First-principles data

Within DFT-PBE, Sn₃GeSi₂N₈ (Pm) (biaxially strained by -1% in the (100) plane) is found to have a strain energy per atom of 2.223 meV/atom and an average of the two in-plane principal stresses (tension taken as positive) of -2.447 GPa.
Within DFT-PBE, CoLi₂GeO₄ (P2/m) is found to have a magnetic moment of 0.38 μB/atom.
MgNa₂Se₂ (Ibam) (under uniaxial strain of -2.4% in the [001] direction) was studied in DFT (LDA), where its strain energy per atom equals 1.582 meV/atom and its tension-positive uniaxial stress equals -0.893 GPa.
Within DFT-PBEsol, Nb₂HfCN₂ (Imm2) (under uniaxial strain of +2.4% in the [010] direction) is found to have a lattice constant a of 3.128 angstrom, a lattice constant b of 4.508 angstrom, a unit-cell parameter c of 9.506 angstrom, a density of 10.02 g cm⁻³, a mean NN distance of 2.204 angstrom and a shortest C–neighbor distance in the first coordination shell of 2.171 angstrom.
Within DFT-r2SCAN, Al₄FeO₇ (Cmcm) is found to have a magnetic moment of 0.33 μB/atom.
Within SevenNet-l3i5 (machine-learned potential), KCu7O4 (C2/m) is found to have a ΔE_f of -0.54 eV per atom.
Within PET-OMat-S (machine-learned potential), TiHf₂N₃ (I4/mmm) is found to have a ΔE_f of -1.80 eV per atom.
B2NP (P-6m2) was studied in GFN1-xTB (tight binding) (remark: doubtful: it relaxed to a cell whose proportions differ from the given one's by over 8%), where its average volume per atom equals 11.7 A^3/atom.
Mo₃NbS₇Se (P3m1) (+1% biaxial strain in (0001), no Poisson relaxation) was studied in GFN1-xTB (tight binding) (remark: doubtful: it relaxed to a cell whose proportions differ from the given one's by over 8%), where its calculated energy gap equals 0.00 eV.
Within WC, germanium telluride (P6₃/mmc) is found to have a density of states at the Fermi level of 0.142 states/eV per atom.
Within TPSS, Mo₂VSi₆ (Fmmm) (biaxially strained by +3% in the (100) plane) is found to have a calculated energy gap of 0.00 eV.
InCu₂AlO₄ (P3̄m1) was studied in DFT-PBEsol, where its average volume per atom equals 11.8 A^3/atom.
Mo₂WZrSe₂Te₆ (Pm) (P = 2 GPa) was studied in DFT-PBE, where its density of states N(E) averaged over approximately E_F ± 0.4 eV equals 0.433 states/eV per atom.
Within DFT-PBE, ordered In₀.₅Ga₀.₅As (P3m1) (-1.5% biaxial strain in (0001), no Poisson relaxation) (remark: without LO-TO splitting) is found to have a maximum zone-center phonon frequency (no LO-TO splitting) of 240 cm-1.
Within AM05, NiPd₂RuGe₂ (P4̄m2) is found to have a density of states N(E) averaged over approximately E_F ± 0.2 eV of 0.759 states/eV per atom.
Within DFT-HSE06, a two-dimensional structure of VSSe is found to have a max. atomic spin moment m_s of 1.219 μ_B.
Within CHGNet 0.3.0+D3(BJ) (machine-learned potential), Ti₂CaSrO₆ (Cmcm) (biaxially strained by +2% in the (001) plane) is found to have an average volume per atom of 11.9 A^3/atom.
Within DFT-r2SCAN, Sc₃LuLa₄O₁₂ (P1̄) is found to have a direction-averaged hole mass m_h (harmonic mean) of 1.151 m₀.
Sb₂AlP₂As (Cm) was studied in PBE+D3(BJ), where its average volume per atom equals 26.7 A^3/atom.
Within RPBE, Ti2CO2 (I4/mmm) (at 6 GPa) (remark: doubtful) is found to have a density of states N(E) averaged over approximately E_F ± 0.2 eV of 0.099 states/eV per atom.
Within vdW-DF2, TiWO₄ (Pmmm) (biaxially strained by +1.5% in the (100) plane) is found to have an average volume per atom of 11.8 A^3/atom.
zinc silicon nitride (P3m1) (strained +0.75% in shear between [112̄0] and [11̄00]) was studied in DFT-PBE, where its mean NN distance equals 1.794 angstrom, its shortest Zn–neighbor distance in the first coordination shell equals 1.955 angstrom and its longest Zn–neighbour distance in the first coordination sphere equals 2.118 angstrom.
Within DFT (LDA), Ge₂SbAsTe₅ (P3m1) (remark: doubtful: it includes the strain energy of another functional's geometry) is found to have a ΔE_f of -0.06 eV per atom.
Within DFT-PBE, Y₂AsTe₂S (P3̄m1) is found to have a density of states N(E) averaged over approximately E_F ± 0.2 eV of 0.815 states/eV per atom.